DFT results

clean TiN(100) surface, MoF6 adsorbed on a full inhibitor layer of aniline (bound by aniline → C6H6N* + ½ H2; 4.5 per nm²), supercell area of 1.78 nm² by r2SCAN+rVV10 (remark: not checked against measurements; it binds more strongly between the inhibitors; the adsorbed precursor is ionized, so this holds only at about one per cell) → molecular E_ads, negative for exothermic adsorption -1.12 eV
bare (110) face of tungsten, MoF6 adsorbed, supercell area of 1.13 nm² by RPBE//r2SCAN+rVV10 (remark: not checked against measurements) → molecular E_ads, negative for exothermic adsorption -1.36 eV
amorphous HfO2 surface with an OH density of 6.7 nm⁻², dichlorobis(cyclopentadienyl)hafnium adsorbed on a full inhibitor layer of aniline (bound by aniline + OH* → C6H6N* + H2O; 4.2 per nm²), supercell area of 1.19 nm² by ωB97M-V//r2SCAN+rVV10 (remark: not checked against measurements; one patch of a glass that a learned potential made) → molecular E_ads, negative for exothermic adsorption -0.87 eV
amorphous Al2O3 with 7.2 OH per nm², Mo(CO)6 adsorbed on a full inhibitor layer of butylamine (bound by BuNH2 + OH* → C4H10N* + H2O; 3.6 per nm²), less one molecule per cell,, 1.11 nm² cell by rev-vdW-DF2//r2SCAN+rVV10 (remark: not checked against measurements; one patch of a glass that a learned potential made; the slab has a lower form) → molecular E_ads, negative for exothermic adsorption -0.53 eV
hydroxylated monoclinic ZrO2 (-111) surface with a bridging OH density of 4.5 nm⁻², tetrakis(dimethylamido)zirconium adsorbed on a full inhibitor layer of bis(dimethylamino)dimethylsilane (bound by SiMe2(NMe2)2 + H* → SiC4H12N* + C2H7N; 2.3 per nm²), supercell area of 1.33 nm² by r2SCAN+rVV10 (remark: not checked against measurements; the reference layer relaxed to a lower form) → molecular E_ads, negative for exothermic adsorption -0.62 eV
bare Ru(0001), tetraisopropoxohafnium adsorbed on a full inhibitor layer of butanethiol (bound by BuSH → C4H9S* + ½ H2; 5.7 per nm²), less one molecule per cell,, 1.57 nm² cell by r2SCAN+rVV10 (remark: not checked against measurements) → molecular E_ads, negative for exothermic adsorption -1.04 eV
amorphous Si3N4 with 4.3 NH2 and 4.3 NH per nm², tricarbonyl(cycloheptatriene)molybdenum adsorbed on a full inhibitor layer of acetylacetone (enol) (bound by Hacac + NH2* → C5H7O2* + NH3; 3.4 per nm²), 1.16 nm² cell by HSE06-D3(BJ)//r2SCAN+rVV10 (remark: not checked against measurements; one patch of a glass that a learned potential made; the slab has a lower form) → molecular E_ads, negative for exothermic adsorption -0.65 eV
bare (110) face of molybdenum, bis(cyclopentadienyl)dihydridomolybdenum adsorbed on a full inhibitor layer of acetic acid (bound by AcOH → C2H3O* + O* + ½ H2; 3.9 per nm²), less one molecule per cell,, supercell area of 1.54 nm² by r2SCAN+rVV10 (remark: not checked against measurements) → molecular E_ads, negative for exothermic adsorption -1.20 eV
amorphous TiO2 surface with an OH density of 4.1 nm⁻², tricarbonyl(trimethylenemethane)ruthenium adsorbed on a full inhibitor layer of bis(dimethylamino)dimethylsilane (bound by SiMe2(NMe2)2 + H* → SiC4H12N* + C2H7N; 2.0 per nm²), supercell area of 1.46 nm² by rev-vdW-DF2//r2SCAN+rVV10 (remark: not checked against measurements; one patch of a glass that a learned potential made) → molecular E_ads, negative for exothermic adsorption -0.50 eV
methylated amorphous SiO2 (a model of SiOCH), with 2.8 Si-CH3 and 1.4 OH per nm², bis(cyclopentadienyl)cobalt adsorbed on a full inhibitor layer of bis(dimethylamino)dimethylsilane (bound by SiMe2(NMe2)2 + H* → SiC4H12N* + C2H7N; 0.7 per nm²), 1.45 nm² cell by HSE06-D3(BJ)//r2SCAN+rVV10 (remark: not checked against measurements; one patch of a glass that a learned potential made; the slab may have a lower form) → molecular E_ads, negative for exothermic adsorption -0.68 eV
bare TiSi2(001) in the C54 phase, tetrakis(dimethylamido)hafnium adsorbed on a full inhibitor layer of aniline (bound by aniline → C6H6N* + H*; 4.5 per nm²), less one molecule per cell,, supercell area of 1.57 nm² by optB88-vdW//r2SCAN+rVV10 (remark: not checked against measurements; other bonds change too; the slab has a lower form) → molecular E_ads, negative for exothermic adsorption -1.20 eV
amorphous InGaZnO4 with 6.9 OH per nm², tetrakis(dimethylamido)hafnium adsorbed on a full inhibitor layer of aniline (bound by aniline + OH* → C6H6N* + H2O; 4.3 per nm²), less one molecule per cell,, 1.16 nm² cell by r2SCAN+rVV10 (remark: not checked against measurements; one patch of a glass that a learned potential made; the slab has a lower form) → molecular E_ads, negative for exothermic adsorption -0.91 eV